Calculated properties

PET-OMat-S (machine-learned potential) predicts that Al<sub>2</sub>CuNi(100) surface (space group Imm2) (5.5 Å thick) has an E<sub>surf</sub> of 1.36 J/m2.
PET-MAD-S 1.6 (machine-learned potential) gives rock salt tantalum carbide(110) surface (6.3 Å thick) an E<sub>surf</sub> of 3.56 J/m2. Experiment gives TaC (phase not stated) a mean surface energy of 1.29 J/m² (1373 K).
DFT-PBE gives beta-TaNO(001) surface (space group P2<sub>1</sub>/c) (10.3 Å thick) an E<sub>surf</sub> of 1.56 J/m2.
DFT (LDA) predicts that NiSiAs(110) surface (space group F-43m) (9.9 Å thick) has an E<sub>surf</sub> of 0.85 J/m2.
PBEsol+D3(BJ) gives In<sub>2</sub>S<sub>2</sub>Se(100) surface (space group C2) (19.8 Å thick) (remark: doubtful: it includes the strain energy of another functional's geometry) an E<sub>surf</sub> of 0.66 J/m2.
DFT (LDA) predicts that B19 IrMo(110) surface (10.6 Å thick) (remark: doubtful: it includes the strain energy of another functional's geometry) has an E<sub>surf</sub> of 3.61 J/m2.
DFT-PBE gives the (100) surface of GeSiN2O (space group P21) (14.5 Å film) an E<sub>surf</sub> of 1.60 J/m2.
DFT-r2SCAN predicts that ZnCaO<sub>2</sub>(11-20) surface (space group R-3m) (6.4 Å thick) has an E<sub>surf</sub> of 1.33 J/m2.
DFT (LDA) predicts that CsCl-type ruthenium monosilicide(110) surface (space group Pm-3m) (4.1 Å thick) (remark: doubtful: it includes the strain energy of another functional's geometry) has an E<sub>surf</sub> of 2.23 J/m2.
DFT-PBEsol gives epsilon-titanium monoxide(10-11) surface (9.5 Å thick) an E<sub>surf</sub> of 1.77 J/m2.
EAM (force field) predicts that the (010) surface of WMo (space group Cmmm) (6.7 Å film) has an E<sub>surf</sub> of 2.38 J/m2.
PET-OMAD-S (machine-learned potential) gives Ge<sub>2</sub>SiC(11-20) surface (space group R3m) (7.1 Å thick) an E<sub>surf</sub> of 1.01 J/m2.